Simulation summary

Al₃CuRh₂ in P3m1; WC; theoretical band gap: 0.00 eV
Hg2SeTe in Pmm2, on the lattice of Cd2SeTe; BEEF-vdW; theoretical band gap: 0.00 eV
Ga₂In₃P₅ in I4̄m2; r2SCANh; theoretical band gap: 1.76 eV
AlBP2 in Pmn21, +1.6% uniaxial strain along [001]; TASK; theoretical band gap: 1.27 eV
Cs2Al2P2S in C2/m; HSE06 hybrid DFT; theoretical band gap: 2.59 eV
YPt5As in P4/mmm; vdW-DF3-opt2; theoretical band gap: 0.00 eV
FrCs4HBr4 in I4/m, +3% uniaxial strain along [100]; DD-r2SCANH+SOC; theoretical band gap: 5.50 eV
B2PAs in I-42d, +1.6% biaxial strain in the (100) plane, other dimensions held; HSE06 hybrid DFT; theoretical band gap: 1.74 eV
KCsS in R3̄m; r2SCAN meta-GGA; theoretical band gap: 2.46 eV
KCsH₂ in R3m, in the unit cell of RbKH₂; LMBJ; theoretical band gap: 4.77 eV
NaKCsH₂F in I4mm; r2SCAN+D3(BJ); theoretical band gap: 2.52 eV
AlB2N3 in I-4m2; PBEsol0; theoretical band gap: 5.20 eV
Ge₂N₂O in Imm2; DFT-LDA; theoretical band gap: 2.74 eV
Zn₂Cd₂S₃Te in R3m, -3% isotropic strain within the (0001) plane; AM05; theoretical band gap: 0.00 eV
stannite HgCu₂SiTe₄; r2SCAN0; theoretical band gap: 1.58 eV
Sc2SbS in P-6m2; HSE06 hybrid DFT; theoretical band gap: 0.00 eV
V₂ZrHfGe₂ in I4mm, in the unit cell of HfZrNb₂Ge₂; HSE06 hybrid DFT; theoretical band gap: 0.00 eV
ZnLaRu2Ge2 in P4mm, on the lattice of MgLaRu2Ge2; HSE06 hybrid DFT; theoretical band gap: 0.00 eV
Lu2TeS in R3m; HSE06 hybrid DFT; theoretical band gap: 0.00 eV
RuTaP in F4̄3m, in the unit cell of TaRuAs; HSE06 hybrid DFT; theoretical band gap: 1.35 eV
IrLaSiP in P4/nmm; HSE06 hybrid DFT; theoretical band gap: 0.00 eV
fluorite cerium dioxide, uniaxially strained by +2.4% along [110]; r2SCAN meta-GGA; theoretical band gap: 2.12 eV; vs experiment: unstrained CeO2 (Fm-3m): band gap 3.2 eV (approximate value)
Lu₂BaO₄ in Cmcm; HSE06 hybrid DFT; theoretical band gap: 4.39 eV
4H-germanium, uniaxially strained by -0.8% along [112̄0]; HSE06 hybrid DFT; theoretical band gap: 0.56 eV